Computed values

gaseous Ni(iPr-amd) (name: (N,N'-diisopropylacetamidinato)nickel) was studied in ωB97M-V without VV10//ωB97X-D3(BJ) (remark: not checked against measurements), where its rotationally averaged electronic polarisability in the static limit equals 21.9 Å³.

Within ωB97M-V without VV10//ωB97X-D3(BJ), gaseous YOF (name: fluorooxoyttrium) (remark: not checked against measurements) is found to have a rotationally averaged electronic polarisability in the static limit of 5.25 Å³.

gaseous Si(nBu)F2 (name: butyldifluorosilicon) was studied in ωB97M-V without VV10//ωB97X-D3(BJ) (remark: not checked against measurements), where its rotationally averaged electronic polarisability in the static limit equals 11.7 Å³.

gaseous PEt3 (name: triethylphosphine) was studied in ωB97M-V without VV10//ωB97X-D3(BJ) (remark: not checked against measurements), where its rotationally averaged electronic polarisability in the static limit equals 15.7 Å³.

gaseous AlCl2(NHtBu) (name: (tert-butylamido)dichloroaluminium) was studied in ωB97M-V without VV10//ωB97X-D3(BJ) (remark: not checked against measurements), where its rotationally averaged electronic polarisability in the static limit equals 16.2 Å³.

gaseous W(NH3) (name: amminetungsten) was studied in ωB97M-V without VV10//ωB97X-D3(BJ) (remark: not checked against measurements), where its rotationally averaged electronic polarisability in the static limit equals 15.9 Å³.

gaseous SiHMe2Cl (name: chlorodimethylsilane) was studied in ωB97M-V without VV10//ωB97X-D3(BJ) (remark: not checked against measurements), where its rotationally averaged electronic polarisability in the static limit equals 9.82 Å³.

Within ωB97M-V without VV10//ωB97X-D3(BJ), gaseous ZrI2 (name: zirconium diiodide) (remark: not checked against measurements) is found to have a rotationally averaged electronic polarisability in the static limit of 19.2 Å³.

gaseous AsCl2(OEt) (name: dichloro(ethoxy)arsine) was studied in ωB97M-V without VV10//ωB97X-D3(BJ) (remark: not checked against measurements), where its rotationally averaged electronic polarisability in the static limit equals 13.2 Å³.

Within ωB97M-V without VV10//ωB97X-D3(BJ), gaseous Sn(vinyl)2 (name: divinyltin) (remark: not checked against measurements) is found to have a rotationally averaged electronic polarisability in the static limit of 14.8 Å³.

Within ωB97M-V without VV10//ωB97X-D3(BJ), gaseous NbOCl3 (name: trichlorooxoniobium) (remark: not checked against measurements) is found to have a rotationally averaged electronic polarisability in the static limit of 12.5 Å³.

Within ωB97M-V without VV10//ωB97X-D3(BJ), gaseous ZnEt2(SMe2) (name: (dimethyl sulfide)diethylzinc) (remark: not checked against measurements) is found to have a rotationally averaged electronic polarisability in the static limit of 18.7 Å³.